Simulation summary

We ran ωB97X-D3(BJ) on the gas-phase silylation SiH(N(CH3)2)3 + Si2H6 → CH3N(CH3)SiH(SiH3)N(CH3)CH3 + SiH3N(CH3)2 and found that its S(TS) − S(separated reactants) at 298 K and 1 bar on the singlet spin surface is -210.7 J/(mol K) and its ΔZPE‡ (singlet, relative to separated reactants) is 16.6 kJ mol⁻¹.
We ran ωB97X-D3(BJ) on the gas-phase protolysis SiF(OH)3 + H2O → Si(OH)4 + HF and found that its S(TS) − S(separated reactants) at 298 K and 1 bar on the singlet spin surface is -171.5 J/(mol K) and its ΔZPE‡ (singlet, relative to separated reactants) is 8.6 kJ mol⁻¹.
We ran ωB97X-D3(BJ) (ωB97X-V for some structures) on the gas-phase oxidative addition Ru(PhEt) + H2S → RuH(PhEt)(SH) (PhEt: ethylbenzene) (remark: spin-contaminated) and found that its S(TS) − S(separated reactants) at 298 K and 1 bar on the singlet spin surface is -144.7 J/(mol K) and its ΔZPE‡ (singlet, relative to separated reactants) is 3.6 kJ mol⁻¹.
We ran ωB97X-D3(BJ) on the gas-phase reaction Hf(CH3)2Cp2 + SiH(NH2)3 → HfH(CH3)2Cp + Si(NH2)3(cyclo[CHCHCHCHCH]) (second reactant: a molecular model of a hydride on nitride; surface modeled: silicon nitride) (remark: another of the model's groups binds in the highest saddle, which may lie too low) and found that its S(TS) − S(separated reactants) at 298 K and 1 bar on the singlet spin surface is -211.4 J/(mol K) and its ΔZPE‡ (singlet, relative to separated reactants) is 8.5 kJ mol⁻¹.
When the gas-phase reaction SiCl₄ + (CH₃)₂NNH₂ → SiCl₃NHN(CH₃)₂ + HCl is calculated with ωB97X-D3(BJ), the S(TS) − S(separated reactants) at 298 K and 1 bar on the singlet spin surface is -169.7 J/(mol K) and the ΔZPE‡ (singlet, relative to separated reactants) is 1.9 kJ mol⁻¹.
We ran ωB97X-D3(BJ) on the gas-phase protolysis MoCl3F3 + HCl → MoCl4F2 + HF and found that its S(TS) − S(separated reactants) at 298 K and 1 bar on the singlet spin surface is -155.9 J/(mol K) and its ΔZPE‡ (singlet, relative to separated reactants) is 2.2 kJ mol⁻¹.
We ran ωB97X-D3(BJ) on the gas-phase abstraction Nb(CH3)3Cl2 + CH3 → Nb(CH3)3Cl + CH3Cl and found that its entropy of activation at 298 K and 1 bar (doublet pathway, from separated reactants) is -126.0 J/(mol K) and its zero-point energy correction to the activation enthalpy from separated reactants (doublet pathway) is 11.2 kJ mol⁻¹.
When the gas-phase reaction NbHCl₄ + H₂ → NbH₂Cl₃ + HCl is calculated with ωB97X-D3(BJ), the S(TS) − S(separated reactants) at 298 K and 1 bar on the singlet spin surface is -109.2 J/(mol K) and the ΔZPE‡ (singlet, relative to separated reactants) is 7.6 kJ mol⁻¹.
When the gas-phase protolysis MoHCp(CO)3 + HCOOH → Mo(HCOO)Cp(CO)3 + H2 is calculated with ωB97X-D3(BJ), the S(TS) − S(separated reactants) at 298 K and 1 bar on the singlet spin surface is -166.0 J/(mol K) and the ΔZPE‡ (singlet, relative to separated reactants) is -7.4 kJ mol⁻¹.
When the gas-phase reaction GeCl₂F₂ + HF → GeClF₃ + HCl is calculated with ωB97X-D3(BJ), the S(TS) − S(separated reactants) at 298 K and 1 bar on the singlet spin surface is -138.2 J/(mol K) and the ΔZPE‡ (singlet, relative to separated reactants) is -2.2 kJ mol⁻¹.
When the ligand redistribution Ti(CH₃)Cl₃(g) + SiH₂Cl₂(g) → TiH(CH₃)Cl₂(g) + SiHCl₃(g) is calculated with ωB97X-D3(BJ), the S(TS) − S(separated reactants) at 298 K and 1 bar on the singlet spin surface is -168.9 J/(mol K) and the ΔZPE‡ (singlet, relative to separated reactants) is 1.3 kJ mol⁻¹.
When the ligand redistribution GeH₃CH₃(g) + Al(CH₃)₃(g) → GeH₂(CH₃)₂(g) + AlH(CH₃)₂(g) is calculated with ωB97X-D3(BJ), the S(TS) − S(separated reactants) at 298 K and 1 bar on the singlet spin surface is -171.8 J/(mol K) and the ΔZPE‡ (singlet, relative to separated reactants) is 10.0 kJ mol⁻¹.
We ran ωB97X-D3(BJ) on the vapor-phase conversion of VCl₄ to V(CH₃N(CH₃)NH)Cl₃ by protonolysis with (CH₃)₂NNH₂ (byproduct HCl) and found that its entropy of activation at 298 K and 1 bar (doublet pathway, from separated reactants) is -179.3 J/(mol K) and its zero-point energy correction to the activation enthalpy from separated reactants (doublet pathway) is -7.3 kJ mol⁻¹.